Computed values

We ran r²SCAN on Al3CuIn2MgGe2 (Amm2) and found that its mean distance from In to its 11 nearest neighbours is 3.044 Å. We ran r²SCAN on Ti8InPbSn2 (Imm2) and found that its mean distance from In to its 11 nearest neighbours is 2.938 Å. When Ga3InTi2Ca (Fmm2) is calculated with r²SCAN, the mean distance from In to its 11 nearest neighbours is 2.971 Å.